Within HSE06, triclinic Bi17O36TiY6 [P1] is found to have a calculated minimum direct band gap of 1.87 eV.
Within r2SCAN, strontianite (SrCO3) [Pnma] (no spin) is found to have a calculated VBM–CBM gap of 5.14 eV.